DFT-r2SCAN run on interstitial F at the Σ9 (221)[1-10] symmetric tilt grain boundary in CsCl-type RuAl, solute concentration at the boundary of 1 atom/0.80 nm² (remark: not checked against measurements) finished: ΔE_seg for the preferred segregation site, vs an interstitial site in bulk RuAl (<0 = bound) = -2.68 eV